FeSO4 in Pnma, temperature: 300 K; r²SCAN+U; median mean free path of heat-carrying phonons: 10 nm; κ-weighted median phonon speed: 3.0 km s⁻¹; median heat-carrier lifetime: 3.4 ps
Cu3VTe3Se in R3m; r2SCAN meta-GGA; Kurtz–Perry effective second-harmonic generation coefficient dKP: 21.1 pm/V; max. d_SHG (all polarizations parallel): 30.7 pm/V; Miller coefficient: 0.033 pm/V
BaSr2MgSi2O8 in P-3m1, mobile electrons; r²SCAN + SOC; S at carrier concentration 1e+18 cm⁻³ and T = 300 K: -385 μV/K; S at carrier concentration 1e+19 cm⁻³ and T = 300 K: -196 μV/K; S at carrier concentration 1e+20 cm⁻³ and T = 300 K: -60 μV/K
WSe2 in P63mc, temperature: 600 K; r²SCAN+rVV10; median group velocity of heat-carrying phonons along the direction of highest thermal conductivity: 2.3 km s⁻¹; median τ of heat-carrying phonons along the κ_max direction: 23 ps